Computed values

r²SCAN predicts that Rh5Cd2SiB2 (space group Pmc21) has a theoretical density of 9.90 g cm⁻³, a signed distance to the hull of all other phases (positive above) of 79 meV per atom, a cohesive energy of 5.05 eV per atom and a DOS at the Fermi level of 0.37 per eV per atom.
r²SCAN gives PbVNi$_2$ (space group Cmmm, No. 65) a theoretical density of 9.41 g cm⁻³, a cohesive energy of 4.19 eV per atom and a DOS at the Fermi level of 0.624 per eV per atom.
GGA-PBEsol predicts that Lu3Au3Sb4 (space group I-43d) has a theoretical density of 11.66 g cm⁻³.
GGA-PBEsol gives TeO2 (space group I41/a) a theoretical density of 5.91 g cm⁻³ and a signed distance to the hull of all other phases (positive above) of 34 meV per atom. Measurements on TeO2 (tetragonal 422, P41212) find a density of 5990 kg/m³.
r2SCAN+rVV10 gives Ru$_3$YO$_9$ (space group Cmc2$_1$, No. 36) a theoretical density of 5.54 g cm⁻³, a signed distance to the hull of all other phases (positive above) of 68 meV per atom and a cohesive energy of 5.45 eV per atom.
revTPSS predicts that D023-Ga$_3$Zr (space group I4/mmm, No. 139) has a theoretical density of 7.46 g cm⁻³ and a DOS at the Fermi level of 0.22 per eV per atom.
r2SCAN+rVV10 predicts that C$_4$H (space group P$\bar{3}$m1, No. 164) has a theoretical density of 2.75 g cm⁻³, a signed distance to the hull of all other phases (positive above) of 61 meV per atom and a cohesive energy of 6.64 eV per atom.
r2SCAN+rVV10 gives ScSeS (space group Pnma) a theoretical density of 3.56 g cm⁻³, a signed distance to the hull of all other phases (positive above) of 304 meV per atom, a cohesive energy of 4.81 eV per atom and a DOS at the Fermi level of 0.31 per eV per atom.
r²SCAN gives Tm3CuGeS7 (space group P6_3) a theoretical density of 6.04 g cm⁻³ and a signed distance to the hull of all other phases (positive above) of 13 meV per atom.
r2SCAN+U predicts that Li15CuNi4(PO4)8 (space group P1) has a theoretical density of 2.96 g cm⁻³ and a signed distance to the hull of all other phases (positive above) of 43 meV per atom.
r2SCAN+rVV10 predicts that CuNiSr (space group P$\bar{3}$m1, No. 164) has a theoretical density of 5.10 g cm⁻³, a signed distance to the hull of all other phases (positive above) of 163 meV per atom, a cohesive energy of 3.53 eV per atom and a DOS at the Fermi level of 0.75 per eV per atom.
r2SCAN+rVV10 predicts that LiF$_2$ (space group Pnnm, No. 58) has a theoretical density of 2.66 g cm⁻³, a signed distance to the hull of all other phases (positive above) of 89 meV per atom and a cohesive energy of 3.21 eV per atom.
r2SCAN+rVV10 predicts that V$_2$ScTe$_3$ (space group P6$_3$22, No. 182) has a theoretical density of 6.18 g cm⁻³, a signed distance to the hull of all other phases (positive above) of 94 meV per atom, a cohesive energy of 4.42 eV per atom and a DOS at the Fermi level of 0.48 per eV per atom.
r²SCAN gives Hg$_4$CuZr$_5$ (space group P4/m, No. 83) (spin polarisation off) a theoretical density of 10.78 g cm⁻³, a cohesive energy of 3.60 eV per atom and a DOS at the Fermi level of 0.964 per eV per atom.
r2SCAN+rVV10 gives GeNb$_2$Te$_4$ (space group C2/m, No. 12) a theoretical density of 7.10 g cm⁻³, a signed distance to the hull of all other phases (positive above) of 176 meV per atom, a cohesive energy of 4.32 eV per atom and a DOS at the Fermi level of 0.48 per eV per atom.
r²SCAN predicts that Zr$_5$C$_2$Te$_3$ (space group P$\bar{6}$m2, No. 187) (spin polarisation off) has a theoretical density of 7.41 g cm⁻³, a cohesive energy of 6.08 eV per atom and a DOS at the Fermi level of 0.201 per eV per atom.
r²SCAN gives Sc$_6$K$_2$Se$_3$S$_6$ (space group P$\bar{3}$1m, No. 162) a theoretical density of 3.24 g cm⁻³, a signed distance to the hull of all other phases (positive above) of 56 meV per atom, a cohesive energy of 5.03 eV per atom and a DOS at the Fermi level of 0.34 per eV per atom.
r²SCAN predicts that Al$_2$CuPN$_4$ (space group I$\bar{4}$2m, No. 121) has a theoretical density of 4.27 g cm⁻³, a signed distance to the hull of all other phases (positive above) of -49 meV per atom and a cohesive energy of 5.21 eV per atom.
vdW-DF3-opt2 gives galena (PbS) a theoretical density of 7.53 g cm⁻³ and a signed distance to the hull of all other phases (positive above) of -314 meV per atom. Measurements on PbS (Fm-3m) find a density of 7.597 g/cm³ (galena, 298 K).
r2SCAN+rVV10 gives MgSr$_2$GeTe (space group P6$_3$/mmc, No. 194) a theoretical density of 4.29 g cm⁻³, a signed distance to the hull of all other phases (positive above) of 59 meV per atom and a cohesive energy of 3.60 eV per atom.
r2SCAN+rVV10 predicts that Al$_2$Cu$_2$Si$_5$Se$_8$S$_2$ (space group C2, No. 5) has a theoretical density of 3.74 g cm⁻³ and a cohesive energy of 4.11 eV per atom.
r2SCAN+U gives Rh$_3$NiSbO$_8$ (space group R$\bar{3}$m, No. 166) a theoretical density of 6.76 g cm⁻³ and a signed distance to the hull of all other phases (positive above) of 175 meV per atom.
r²SCAN predicts that Zr2ZnC (space group P63/mmc) has a theoretical density of 6.31 g cm⁻³, a signed distance to the hull of all other phases (positive above) of 117 meV per atom, a cohesive energy of 5.69 eV per atom and a DOS at the Fermi level of 0.70 per eV per atom.
r2SCAN+rVV10 gives ErKTe$_2$ (space group R$\bar{3}$m, No. 166) a theoretical density of 5.60 g cm⁻³ and a signed distance to the hull of all other phases (positive above) of -156 meV per atom.